Calculated properties

We ran isotropic Eliashberg theory in r²SCAN on Zr4SiC3 [P63/mmc] and found that its isotropic Eliashberg T_c is 1.2 K. We ran r²SCAN+rVV10 on Cs2Ga6Ge3Te14(0001) surface [P-3m1] and found that its valence band maximum below the vacuum level is 4.99 eV. When the bismuth scandium sulfide BiScS3 [R3c] is calculated with r2SCAN, the incompressibility is 63 GPa. We ran r2SCAN on the (1 0 0) face of strontium lanthanum indium oxide SrLaInO4 [Pca21] and found that its surface energy γ is 0.87 J/m2. When the (0 2 1) face of lead telluride Pb6Te5 [C2/m] is calculated with r²SCAN+rVV10, the surface energy γ is 0.34 J/m2. We ran r2SCAN on zinc-blende beryllium oxide and found that its calculated density is 3.04 g/cm3, its signed distance to the hull of all other phases (positive above) is 7 meV/atom and its E_coh is 6.29 eV/atom. Experimentally, BeO (P63mc) has a density of 3.01 g/cm³ (theoretical density) and a cohesive energy of 1172 kJ/mol, or 6.073 eV per atom (heats of formation). We ran r²SCAN+rVV10, with independent particles on the gallium tin antimonide GaSnSb [I4mm] and found that its imaginary part of the film's refractive index at 193 nm is 2.24, its Re(ñ) of the film at 193 nm is 0.43 and its thickness giving an optical density (OD) of 3 at a wavelength of 193 nm is 53 nm. When the Zr-Pt-Sn compound ZrPtSn [F-43m] is calculated with HSE06 with spin-orbit coupling, the signed inversion gap at the HSE06 level (positive if normal, negative if inverted) is 2.29 eV and the HSE06+SOC band gap is 1.18 eV. We ran rev-vdW-DF2 on the magnesium indium selenide Mg2In2Se5 [P-3m1] and found that its V/N is 26.0 Å³/atom. We ran PBEsol on ordered In0.5GaAl0.5O3 [C2/c] and found that its ΔE_f is -2.11 eV/atom. When the erbium iron boride ErFe2B2 [I4/mmm] is calculated with r2SCAN, the ΔE_f is -0.39 eV/atom. When the Hf-Mn-Zn compound Hf2MnZn [P4/mmm] is calculated with r2SCAN, the net magnetization is 0.00 μ_B/atom.